compound, space group, system, functional, remark, highest phonon wavenumber at q = 0 (without LO–TO splitting) [cm-1]
MgCdGe, "F-43m, no. 216", -, DFT-PBEsol, without LO-TO splitting, 207
CuMn2InS4, "I-42m, no. 121", -, SevenNet-0 (machine-learned potential), without LO-TO splitting, 277
Mg3BN3, P4/mmm, -, DFT-PBEsol, without LO-TO splitting, 1741
Cu2Al2SiGeSe8, C2, -, SevenNet-0+D3(BJ) (machine-learned potential), without LO-TO splitting, 378
Pt2Pd2Co5, "C2/m, no. 12", -, MACE-MPA-0 (machine-learned potential), without LO-TO splitting, 220
Mg2Pd2TeSeO12, "C2, no. 5", -, DFT-PBEsol, without LO-TO splitting, 677
SrMnTeO6, "P312, no. 149", -, DFT-r2SCAN, without LO-TO splitting, 700
Al2Au2Sn, "P3m1, no. 156", -, MACE-MPA-0 (machine-learned potential), without LO-TO splitting, 255
AuIF6, "Fm-3m, no. 225", -, PET-MAD-S 1.6 (machine-learned potential), without LO-TO splitting, 444
V2Pb, I4/mmm, -, PET-OMat-S (machine-learned potential), without LO-TO splitting, 263
Y4ScSb5, "I4/m, no. 87", -, MACE-MPA-0 (machine-learned potential), without LO-TO splitting, 179
Fe7Co, "R-3m, no. 166", -, EAM (force field), without LO-TO splitting, 280
Ta2W5, R-3m, -, EAM (force field), without LO-TO splitting, 193
Hf4SnC2As, "P-6m2, no. 187", -, MACE-MPA-0 (machine-learned potential), without LO-TO splitting, 423
YZr2Co4Zn, "R-3m, no. 166", -, MACE-MPA-0 (machine-learned potential), doubtful: it relaxed to a cell whose proportions differ from the given one's by over 8%; without LO-TO splitting, 230
Ba3Bi2Sb4, "C2/c, no. 15", -, PET-OMAD-S+D3(BJ) (machine-learned potential), without LO-TO splitting, 145
UCdO4, R-3m, +4.5% biaxial strain in the (0001) plane, DFT-PBEsol, without LO-TO splitting, 667
YBiCu2Te4, P2/m, -, MACE-MPA-0+D3(BJ) (machine-learned potential), without LO-TO splitting, 167
TiMoPd4, "C2/m, no. 12", -, DFT-r2SCAN, without LO-TO splitting, 223
Ag4PdCu3, "C2/m, no. 12", -, EAM (force field), without LO-TO splitting, 221
Al8Sb7As, "Fmm2, no. 42", -, PET-OMAD-S+D3(BJ) (machine-learned potential), without LO-TO splitting, 351
Ta3HgN, "Cmcm, no. 63", -, DFT-PBEsol, without LO-TO splitting, 669
InAlS2, "Cm, no. 8", -, MACE-MPA-0 (machine-learned potential), without LO-TO splitting, 457
Mn5P3, "I4/mcm, no. 140", -, DFT-PBEsol, without LO-TO splitting, 448